DFT results

Cu in No. 225, substitutional Al-Mo pair (both on Cu sites), 108-site supercell, pair separation 3.54 Å, lattice-site separation 3.57 Å, 4 common host neighbors / PBEsol on rescaled r2SCAN geometries (remark: the same calculation in r2SCAN missed its lab check on indium's pairs in Cu and Ag; may not be converged with the k-mesh) / E$_{bind}$ (> 0 attractive, < 0 repulsive) 0.042 eV